Simulation summary

HISS gives tetragonal ZnY$_4$Se$_3$ (I4/mmm) a density of states within about 0.4 eV of the Fermi level of 0.343 states/eV per atom.
HSE gives Co3Ga3Ge (R-3m) a density of states within about 0.4 eV of the Fermi level of 0.265 states/eV per atom, a spin polarisation near the Fermi level of 16.53 % and a largest spin moment on one atom of 0.797 μB.
vdW-DF2 gives monoclinic NiTi$_2$ZrSi$_4$ (Pm) a density of states within about 0.4 eV of the Fermi level of 0.608 states/eV per atom.
r²SCAN predicts that a neutral $\mathrm{V_{Ir}}$ center (next to 5 Ir and 7 Rh) in triclinic Rh$_3$Ir$_2$ (P$\bar{1}$) (30-atom simulation cell) has a density of states within about 0.4 eV of the Fermi level of 1.134 states/eV per atom.
HSE03 gives monoclinic Mo$_2$Ta$_2$SSe$_6$I (Pm) (pair in the close arrangement) (remark: doubtful: the average over energy may be far from the value at the Fermi level itself, and can even change the other way) a density of states within about 0.4 eV of the Fermi level of 0.307 states/eV per atom.
r²SCAN gives orthorhombic V$_3$C (Pmmn) a density of states within about 0.4 eV of the Fermi level of 0.585 states/eV per atom.
WC gives monoclinic Sn$_8$In$_4$Cu$_2$AuPd (C2/m) a density of states within about 0.4 eV of the Fermi level of 0.452 states/eV per atom.
LDA predicts that a neutral $\mathrm{N_{i}}$ center in tetragonal Bi$_5$GaBa$_2$ (I4mm) (32-atom simulation cell) has a density of states within about 0.4 eV of the Fermi level of 0.468 states/eV per atom.
HSE gives orthorhombic Al$_6$TaTi$_5$ (Cmmm) a density of states within about 0.4 eV of the Fermi level of 0.512 states/eV per atom.
HSE predicts that a $\mathrm{Zn_{In}}$ center (next to 8 In, 2 La and 2 Y) in tetragonal In$_6$YLa (P4/mmm) (1-in-24 replacement) has a density of states within about 0.4 eV of the Fermi level of 0.391 states/eV per atom.
r²SCAN predicts that a neutral $\mathrm{V_{Ag}}$ center (site 2 of 3) in monoclinic AlAg$_2$Pd$_3$ (C2/m) (36-atom simulation cell) has a density of states within about 0.4 eV of the Fermi level of 0.256 states/eV per atom.
v2-sregTM predicts that a neutral $\mathrm{V_{Y}}$ center in cubic Zr$_3$YN$_4$ (Pm$\bar{3}$m) (32-atom simulation cell) has a density of states within about 0.4 eV of the Fermi level of 0.245 states/eV per atom.
r²SCAN predicts that trigonal Pt$_7$Rh$_2$ (P$\bar{3}$1m) has a density of states within about 0.4 eV of the Fermi level of 1.526 states/eV per atom.
r²SCAN predicts that tetragonal GaAu$_2$MgBa (I$\bar{4}$m2) has a density of states within about 0.4 eV of the Fermi level of 0.509 states/eV per atom.
HSE03 gives a $\mathrm{Ru_{Rh}}$ center in rhombohedral Zn$_3$Cu$_2$Rh$_2$ (R$\bar{3}$m) (dopant: Ru, 25%) a density of states within about 0.4 eV of the Fermi level of 0.478 states/eV per atom.
r²SCAN gives monoclinic ordered Hf$_{3.5}$Ti$_{0.5}$MoIr$_3$ (C2) a density of states within about 0.4 eV of the Fermi level of 0.412 states/eV per atom and an energy of mixing from Ti4MoIr3 and Hf4MoIr3 in the I4/mmm structure of 11.04 meV/atom.
r²SCAN predicts that a neutral Hf vacancy (site 3 of 3) in Hf5Ru6Sn (Immm) (24-atom cell) has a density of states within about 0.4 eV of the Fermi level of 0.499 states/eV per atom.
r2SCAN+SOC gives a $\mathrm{As_{N}}$ center (site 5 of 7) in rhombohedral VTi$_7$CN$_7$ (R3m) (dopant: As, 14.3%) a density of states within about 0.4 eV of the Fermi level of 0.487 states/eV per atom.
HSE gives Ti3MoC3 (Cmcm) a density of states within about 0.4 eV of the Fermi level of 0.229 states/eV per atom.
r2SCAN+SOC predicts that a neutral H interstitial in TiHf2NbC4 (P2/m) (32-atom cell) has a density of states within about 0.4 eV of the Fermi level of 0.242 states/eV per atom.
r²SCAN predicts that cubic AgNi$_4$Nb (F$\bar{4}$3m) has a density of states within about 0.4 eV of the Fermi level of 0.720 states/eV per atom.
r²SCAN gives a $\mathrm{Te_{Se}}$ center in tetragonal Ti$_3$Se$_2$ (I4/mmm) (1-in-10 replacement) a density of states within about 0.4 eV of the Fermi level of 0.572 states/eV per atom.
r2SCAN+D4 gives a neutral $\mathrm{V_{Sr}}$ center (next to 4 Ga and 12 Zn) in triclinic Ga$_3$Zn$_8$Sr$_3$ (P$\bar{1}$) (28-atom simulation cell) a density of states within about 0.4 eV of the Fermi level of 0.343 states/eV per atom.
HSE06+D3(BJ) predicts that a $\mathrm{As_{Se}}$ center (site 3 of 4) in monoclinic ordered Hf$_{0.75}$Ti$_{0.25}$Se$_2$ (P2/m) (dopant: As, 4.17%) has a density of states within about 0.4 eV of the Fermi level of 0.147 states/eV per atom.
MS-B86bl predicts that a neutral Cu vacancy (6-fold site) in Cu7BiO12 (Im-3) (40-atom cell) has a density of states within about 0.4 eV of the Fermi level of 0.442 states/eV per atom.
r²SCAN predicts that Na substituting for Ti in Ti2Ag (I4/mmm) (1 in 18) has a density of states within about 0.4 eV of the Fermi level of 0.693 states/eV per atom.
HSE gives a neutral $\mathrm{V_{Zr}}$ center (site 1 of 2) in orthorhombic Zr$_3$N$_2$ (Immm) (35-atom simulation cell) a density of states within about 0.4 eV of the Fermi level of 0.343 states/eV per atom.
r²SCAN predicts that Mo3WCr2Pd2N2 (Fmmm) (remark: doubtful) has a density of states within about 0.4 eV of the Fermi level of 0.791 states/eV per atom, a spin polarisation near the Fermi level of 9.68 %, a largest spin moment on one atom of 2.572 μB and an energy of mixing from Mo2CrPdN and W2CrPdN in the P4/mmm structure of -16.74 meV/atom.
GGA-PBEsol predicts that orthorhombic Cu$_5$Pd$_3$ (Cmmm) has a density of states within about 0.4 eV of the Fermi level of 0.574 states/eV per atom.
SCAN+rVV10 gives orthorhombic Ti$_4$Sr$_4$O$_{11}$ (Pmm2) a density of states within about 0.4 eV of the Fermi level of 0.250 states/eV per atom, a spin polarisation near the Fermi level of 20.98 % and a largest spin moment on one atom of 0.324 μB.
GGA-PBEsol gives a neutral $\mathrm{Sr_{i}}$ center in trigonal CoSrSeO$_6$ (P312) (27-atom simulation cell) a density of states within about 0.4 eV of the Fermi level of 0.406 states/eV per atom, a spin polarisation near the Fermi level of -28.93 %, a net spin moment of the cell of 0.991 μB and a largest spin moment on one atom of 0.519 μB.
r²SCAN gives a $\mathrm{Ni_{Co}}$ center in cubic CoMoNbTi (F$\bar{4}$3m) (1-in-8 replacement) a density of states within about 0.4 eV of the Fermi level of 0.572 states/eV per atom and a spin polarisation near the Fermi level of 22.76 %.